Simulation summary

compound; symmetry; functional; result
CuScSe2; R3m; r2SCAN; bulk modulus 75 GPa
BiCo2O6; P42/mnm; HSE06; formation energy -0.80 eV atom⁻¹
In2Mo3O12; #60; r²SCANh; calculated electronic band gap 5.39 eV
LiEuSn; #187; r2SCAN; calculated electronic band gap 0.00 eV